According to RPBE on rescaled r2SCAN geometries, a free-standing 1.58 nm diameter [100] nanowire of PtAl in P213 (66 atoms per repeat, as Al33Pt33) (remark: this method missed its lab check on elements' work functions) has a work function of 4.44 eV.